With r2SCAN, we obtain for Mn$_2$FePtPd$_2$ intermetallic (P4mm, no. 99) (uniaxial [110] strain of +3%, laterally clamped) (remark: not the ground state) a total magnetic moment per atom of 2.14 μ_B/atom.